r²SCAN predicts that the recoil ejection of H from the surface of Si$_{0.5}$Ge$_{0.5}$(100) with OH on each dimer's Si and H on its Ge, alternating sides along the row (1.22 nm² slab at 0 K, H launched along the outward normal from 0.64 Å below the top atom, 1 bond to substrate Ge) has a pre-recoil H–Ge bond distance between the kicked species and the surface of 1.55 Å and a net atomic charge from Bader analysis of the H atom about to be kicked of -0.28 e.